Computed values

Calculations on L12 TaIr$_3$ (Pm-3m, cubic) with DFT (r2SCAN) (remark: without LO-TO splitting) yield a highest Γ-point phonon frequency of 179 1/cm.